DFT results

* TaN [P-6m2], Cl migration by the interstitial mechanism, at rest Cl takes a site of N and pushes that atom out: RPBE on rescaled r²SCAN geometries (remark: not checked against measurements; the small cell strains the interstitial, raising its energy; the small cell strains the saddle, raising its energy; a lower path may have been missed; reaching this path from the most stable site may cost more) diffusion barrier along [001] without ZPE correction 3.62 eV, diffusion barrier along [001] with r2SCAN zero-point correction 3.60 eV
* hexagonal Si2 Ta1 [P6222, hexagonal], H interstitial migration: r²SCAN+rVV10 on rescaled r²SCAN geometries (remark: not checked against measurements) diffusion barrier along [001] without ZPE correction 0.43 eV, diffusion barrier along [001] with r2SCAN zero-point correction 0.42 eV
* orthorhombic Si2 Ti1 [Cmcm, orthorhombic], C interstitial migration: r2SCAN meta-GGA (remark: not checked against measurements) diffusion barrier along [001] without ZPE correction 1.69 eV, E_m along [001] (with ZPE) 1.66 eV